Computed values

Calculations on Cs<sub>6</sub>RbSiAs<sub>7</sub>S<sub>15</sub> in #2 with r2SCAN+rVV10 yield a shear modulus μ of 6 GPa and a Young's modulus of 15 GPa. Calculations on MgPdPtPb in #63 with PBEsol yield a net magnetization of 0.00 μB per atom.